formula & space group & case & theory & remark & three-axis average of the transverse orbital MR at a field-mean free path product of 100 T nm [%] & three-axis average of the transverse orbital MR at a field-mean free path product of 1000 T nm [%] & orbital magnetoresistance with field parallel to current (average of three axes, B times mean free path = 100 T nm) [%] & orbital magnetoresistance with field parallel to current (average of three axes, B times mean free path = 1000 T nm) [%] \\
\hline
AlB2-type CaGa$_2$ & P6/mmm & r2SCAN structure & PBEsol + Boltzmann transport with a constant mean free path & not checked against measurements; the lattice has imaginary phonons at 295 K in one or more functionals & 0.45 & 19 & 0.098 & 5.1 \\
ScRhGe & Pnma & r2SCAN structure, axes b < a < c & PBEsol + Boltzmann transport with a constant mean free path & not checked against measurements & 0.77 & 26 & 0.39 & 11 \\
Lu$_2$Zn$_{17}$ & R$\bar{3}$m & r2SCAN structure & LAK + Boltzmann transport with a constant mean free path & not checked against measurements & 4.3 & 93 & 2.3 & 32 \\
SrSn & Cmcm & r2SCAN structure, axes c < a < b & r²SCAN + spin-orbit coupling + Boltzmann transport with a constant mean free path & not checked against measurements & 1.3 & 42 & 0.32 & 7.1 \\
PtSn$_4$ & Ccce & r2SCAN structure, axes c < a < b & r²SCAN + Boltzmann transport with a constant mean free path & not checked against measurements & 5.3 & 140 & 1.7 & 21 \\
rock-salt zirconium monocarbide & - & r2SCAN structure & LAK + Boltzmann transport with a constant mean free path & not checked against measurements & 1.6 & 67 & 0.12 & 2.3 \\
Y$_2$Au$_2$Sn & P4$_2$/mnm & r2SCAN structure & r²SCAN + spin-orbit coupling + Boltzmann transport with a constant mean free path & not checked against measurements & 3.0 & 69 & 0.98 & 11 \\
CrB-type niobium monoboride & - & r2SCAN structure, axes c < a < b & r²SCAN + Boltzmann transport with a constant mean free path & not checked against measurements & 1.3 & 47 & 0.85 & 28 \\
Sc$_5$Si$_3$ & P6$_3$/mcm & r2SCAN structure & HSE06 + Boltzmann transport with a constant mean free path & not checked against measurements & 2.1 & 46 & 0.60 & 12 \\
hexagonal vanadium disilicide & - & r2SCAN structure & HSE06 + Boltzmann transport with a constant mean free path & not checked against measurements & 0.47 & 24 & 0.35 & 16 \\
Ca$_7$Ni$_4$Sn$_{13}$ & P4/m & r2SCAN structure & r²SCAN + spin-orbit coupling + Boltzmann transport with a constant mean free path & not checked against measurements & 3.4 & 81 & 1.4 & 19 \\
ZnIr$_5$Mg$_2$B$_2$ & P4/mbm & r2SCAN structure & r²SCAN + spin-orbit coupling + Boltzmann transport with a constant mean free path & not checked against measurements & 5.1 & 150 & 3.4 & 63 \\
IrSb & P63/mmc & r2SCAN structure & PBEsol + Boltzmann transport with a constant mean free path & not checked against measurements; the lattice has imaginary phonons at 295 K in one or more functionals & 0.63 & 20 & 0.18 & 5.2 \\
LuPd$_2$Si & Pnma & r2SCAN structure, axes c < b < a & r²SCAN + spin-orbit coupling + Boltzmann transport with a constant mean free path & not checked against measurements & 3.8 & 78 & 1.3 & 18 \\
Lu$_6$Ni$_2$Sn & Immm & r2SCAN structure, axes a < b < c & r²SCAN + Boltzmann transport with a constant mean free path & not checked against measurements & 3.9 & 93 & 1.5 & 24 \\
LaRh2B2C & I4/mmm & r2SCAN structure & r²SCAN + Boltzmann transport with a constant mean free path & not checked against measurements & 0.98 & 28 & 0.21 & 7.1 \\